A sulfur-for-oxygen substitution next to a sulfur-for-oxygen substitution (S$_{O}$–S$_{O}$) in m-hafnium dioxide (charge -1, spin 1/2, on the O site with 3 Hf at a mean 2.08 Å and the O site with 3 Hf at a mean 2.08 Å, about C1 symmetry, nucleus: Hf with 7 O at 2.04 to 2.28 Å, 3.35 Å from the atom with the most spin) was studied in PBEsol on HSE06 geometries, where its spin density integrated over the atom's Voronoi cell equals 0.064 electrons. Within r2SCAN on HSE06 geometries, a copper-for-lanthanum substitution (Cu$_{La}$) in A-lanthanum(III) oxide (charge +1, spin 1/2, about C1 symmetry, nucleus: La with 7 O at 2.29 to 2.70 Å, 2.68 Å from the atom with the most spin) (remark: a lower, rearranged state exists) is found to have a spin density integrated over the atom's Voronoi cell of 0.011 electrons. Within HSE06, an oxygen-site vacancy next to a titanium-for-zirconium substitution (V$_{O}$–Ti$_{Zr}$) in monoclinic zirconium oxide (charge 0, spin 1, on the O site with 3 Zr at a mean 2.09 Å, about C1 symmetry, nucleus: Ti with 6 O at 2.04 to 2.28 Å, part of the defect and with the most spin) is found to have a spin density integrated over the atom's Voronoi cell of 1.249 electrons, a s-orbital spin population in the atom's PAW sphere of 0.013 electrons, an atomic p spin population ρ$_{p}$ (PAW sphere) of 0.017 electrons and a d contribution to the site's PAW-sphere spin magnetisation of 1.055 electrons. A gold-for-silicon substitution (Au$_{Si}$) in 4H-carborundum (4H polytype, charge -1, spin 1, on the hexagonal site of Si, about Cs symmetry, nucleus: C with 4 Si at 1.87 to 1.89 Å, 4.78 Å from the atom with the most spin, mean of 4 alike) was studied in r2SCAN on HSE06 geometries (remark: the ground state is unsure), where its spin density integrated over the atom's Voronoi cell equals 0.041 electrons. A zinc-for-gallium substitution next to a sulfur-for-oxygen substitution (Zn$_{Ga}$–S$_{O}$) in beta-gallia (space group C2/m, #12) (charge 0, spin 1/2, on the Ga site with 4 O at a mean 1.84 Å and the O site with 3 Ga at a mean 1.91 Å, about Cs symmetry, nucleus: Ga with 5 O at 1.94 to 2.12 Å and 1 S at 2.32 Å, 2.32 Å from the atom with the most spin, mean of 2 alike) was studied in r2SCAN on HSE06 geometries (remark: this charge is never the stable one), where its spin density integrated over the atom's Voronoi cell equals -0.004 electrons. A zinc-for-gallium substitution next to a zinc-for-gallium substitution (Zn$_{Ga}$–Zn$_{Ga}$) in wurtzite gallium(III) nitride (space group P6$_{3}$mc, #186) (charge 0, spin 1, about Cs symmetry, nucleus: Ga with 4 N at 1.93 to 1.95 Å, 1.93 Å from the atom with the most spin) was studied in PBEsol on HSE06 geometries (remark: probably depends on the cell's size), where its spin density integrated over the atom's Voronoi cell equals 0.000 electrons. Within r2SCAN on HSE06 geometries, Au on Si's site next to interstitial Li in diamond cubic Si (space group Fd-3m) (charge +1, spin 3/2, about C3v symmetry, nucleus: Au with 4 Si at 2.42 to 2.47 Å and 1 Li at 2.47 Å, part of the defect and with the most spin) (remark: the ground state is unsure) is found to have a spin density integrated over the atom's Voronoi cell of 0.419 electrons. Within r2SCAN on HSE06 geometries, F on O's site next to Sc on Hf's site in HfZrO4 (space group Pc) (polar orthorhombic phase, Hf and Zr in alternate (001) planes, charge +1, spin 1/2, on the O site with 2 Hf and 1 Zr at a mean 2.11 Å, about C1 symmetry, nucleus: F with 1 Sc at 2.15 Å, 1 Hf at 2.26 Å and 1 Zr at 2.27 Å, part of the defect, 2.95 Å from the atom with the most spin) (remark: a lower, rearranged state exists) is found to have a spin density integrated over the atom's Voronoi cell of -0.001 electrons. Within HSE06, a tantalum-for-gallium substitution (Ta$_{Ga}$) in cubic gallium(III) arsenide (charge 0, spin 1, about Td symmetry, nucleus: Ta with 4 As at 2.52 Å, part of the defect and with the most spin) is found to have a spin density integrated over the atom's Voronoi cell of 1.515 electrons, a s-orbital spin population in the atom's PAW sphere of 0.252 electrons, an atomic p spin population ρ$_{p}$ (PAW sphere) of -0.001 electrons, a d contribution to the site's PAW-sphere spin magnetisation of 1.183 electrons and a f component of the site's PAW-sphere spin magnetisation of -0.001 electrons. The phosphorus–vacancy pair (V$_{Ge}$–P$_{Ge}$) in diamond-cubic germanium (at the measured lattice, charge 0, spin 1/2, about Cs symmetry, nucleus: Ge with 4 Ge at 2.45 to 2.46 Å, 4.16 Å from the atom with the most spin) was studied in HSE06 (remark: probably depends on the cell's size; sensitive to the k-mesh), where its spin density integrated over the atom's Voronoi cell equals 0.035 electrons, its s-orbital spin population in the atom's PAW sphere equals 0.002 electrons, its atomic p spin population ρ$_{p}$ (PAW sphere) equals 0.020 electrons and its d contribution to the site's PAW-sphere spin magnetisation equals 0.001 electrons. La on Hf's site next to interstitial H in HfSiO4 (space group I41/amd) (charge +1, spin 1/2, about C1 symmetry, nucleus: Si with 4 O at 1.61 to 1.66 Å, 2.83 Å from the atom with the most spin) was studied in PBEsol on HSE06 geometries (remark: the defect's images may have set the spin's place), where its spin density integrated over the atom's Voronoi cell equals -0.002 electrons. A cadmium-for-silicon substitution (Cd$_{Si}$) in quartz (silicon dioxide) (space group P3$_{2}$21, #154) (charge +1, spin 3/2, about C1 symmetry, nucleus: Cd with 5 O at 2.02 to 2.49 Å, part of the defect, 3.08 Å from the atom with the most spin) was studied in r2SCAN on HSE06 geometries (remark: a lower, rearranged state exists), where its spin density integrated over the atom's Voronoi cell equals 0.006 electrons. Within r2SCAN on HSE06 geometries, Mg on Si's site next to P on Si's site in β-Si3N4 (space group P63/m) (charge 0, spin 1/2, about C1 symmetry, nucleus: Mg with 4 N at 1.92 to 2.00 Å, part of the defect, 2.0 Å from the atom with the most spin) is found to have a spin density integrated over the atom's Voronoi cell of -0.002 electrons. N on C's site next to Si on C's site in C (space group Fd-3m) (charge 0, spin 1/2, about Cs symmetry, nucleus: N with 2 C at 1.44 Å and 1 Si at 1.65 Å, part of the defect, 2.04 Å from the atom with the most spin) was studied in r2SCAN on HSE06 geometries, where its spin density integrated over the atom's Voronoi cell equals 0.173 electrons. Within PBEsol on HSE06 geometries, a nitrogen-for-oxygen substitution next to a fluorine-for-oxygen substitution (N$_{O}$–F$_{O}$) in C-type yttrium(III) oxide (charge -1, spin 1/2, about C1 symmetry, nucleus: Y with 5 O at 2.23 to 2.36 Å and 1 F at 2.32 Å, with the most spin) (remark: this charge is never the stable one) is found to have a spin density integrated over the atom's Voronoi cell of 0.131 electrons. An oxygen-site vacancy next to a lanthanum-for-zirconium substitution (V$_{O}$–La$_{Zr}$) in zircon (ZrSiO$_{4}$) (charge -2, spin 1/2, about Cs symmetry, nucleus: La with 7 O at 2.33 to 2.60 Å, part of the defect, 3.49 Å from the atom with the most spin) was studied in r2SCAN on HSE06 geometries, where its spin density integrated over the atom's Voronoi cell equals 0.117 electrons.